We ran r2SCAN on the Hf8C4N (01-12) surface in #166 (Hf4C2-terminated, with Hf4C2N beneath and, on the other side, Hf4C2N-terminated, with Hf4C2 beneath) and found that its average surface formation energy is 2.02 J m-2 and its average of the principal surface stresses (mean of both faces, tension positive) is 2.8 N/m.
We ran r2SCAN on the L10 FeNi (100) surface in #123 (Fe-terminated, with Ni beneath and, on the other side, Ni-terminated, with Fe beneath) and found that its average surface formation energy is 2.57 J m-2 and its average of the principal surface stresses (mean of both faces, tension positive) is 1.0 N/m.
When the ordered Hf0.75Ti0.25N (10-11) surface in #166 (Hf-terminated, with Hf, N and N beneath and, on the other side, Hf-terminated, with N and N beneath) is calculated with r2SCAN, the average surface formation energy is 2.77 J m-2 and the average of the principal surface stresses (mean of both faces, tension positive) is 0.6 N/m.
When the Mn3RhSe6 (0001) surface in #146 (Mn-terminated, with 3 Se and Mn beneath and, on the other side, Mn-terminated, with 3 Se and Rh beneath) is calculated with r2SCAN, the average surface formation energy is 0.20 J m-2 and the average of the principal surface stresses (mean of both faces, tension positive) is 0.5 N/m.
We ran r2SCAN on the (101) surface of Cu2GaAl3 in P-4m2 (ending in GaAl over 2 Cu and, on the other side, ending in 2 Al over 2 Cu) and found that its average surface formation energy is 1.33 J m-2 and its average of the principal surface stresses (mean of both faces, tension positive) is 0.3 N/m.
When the Eu8In3 (010) surface in #2 (terminated by half a plane of Eu, with In beneath and, on the other side, terminated by half a plane of Eu, with Eu2In beneath) is calculated with r2SCAN, the average surface formation energy is 0.68 J m-2 and the average of the principal surface stresses (mean of both faces, tension positive) is 0.4 N/m.
We ran r2SCAN on the (0001) surface of ScAuAl in P-62c (ending in Sc3Au over Au and, on the other side, ending in Au over 3 Al) and found that its average surface formation energy is 1.62 J m-2 and its average of the principal surface stresses (mean of both faces, tension positive) is 0.8 N/m.
We ran r2SCAN on the Ca3AgAl3Ge2 (11-21) surface in #189 (terminated by 2 Ge, with 2 Ca beneath and, on the other side, AgAl-terminated, with Ca beneath) and found that its average surface formation energy is 0.99 J m-2 and its average of the principal surface stresses (mean of both faces, tension positive) is 0.9 N/m.